First-principles data

rev-vdW-DF2//r2SCAN+rVV10 gives SiHCl3 adsorbed on amorphous Al2O3 with 7.2 OH per nm² (coverage 0.90 per nm², intact) (remark: not checked against measurements; one small patch, and a learned potential made the glass; the surface is metastable, as it has a lower form; at best metastable, as a reacted form is lower in r2SCAN+rVV10; a bond of the surface opens) an adsorption energy E_ads (negative = exothermic) of -0.85 eV.
optB86b-vdW on r2SCAN geometries gives Ru migration by the vacancy mechanism in HfB2 [P6/mmm] (on Hf's site, paired with a vacancy of Hf) (remark: the same calculation in r2SCAN missed its lab check; may not be converged with the cell's size; a lower path may be missing) an extrinsic diffusion activation energy (fixed vacancy concentration) of 4.81 eV.
LDA gives defective BaTiO3 in the perovskite structure with 1 O vacancy and 1 Ti-site Ba per 8 f.u. (lowest arrangement found, stress-free, space group Cm, pseudocubic axes a ≤ b ≤ c, single domain at 0 K and fixed strain) (remark: the same calculation in r2SCAN+rVV10 missed its lab check; the field probably drives it into or near another form; the cell is polar, so this may be a frozen ferroelectric's response; its symmetry isn't settled) an ε_r along b between E = −1 and +1 MV/cm of 108, a polarization change ΔP along b under a field of 1 MV/cm applied in the stiffer sense of 6.04 μC cm⁻², a volumetric capacitive energy density at 1 MV cm⁻¹ along b, for the field sign giving the smaller induced polarization of 2.69 J/cm³, a b-axis polarization induced by a 1 MV/cm field of the softer polarity of 12.85 μC cm⁻² and a stored energy density U under an electric field of 1 MV/cm in the more polarizable sense along b of 7.97 J/cm³.
optB88-vdW//rev-vdW-DF2 predicts that H atom transfer from adsorbed CH2NH2 to the Al-terminated Al3Ta(110) surface, leaving CHNH2* (remark: the same calculation in rev-vdW-DF2 missed its lab check) has a forward activation barrier from the adsorbed reactant of 1.60 eV.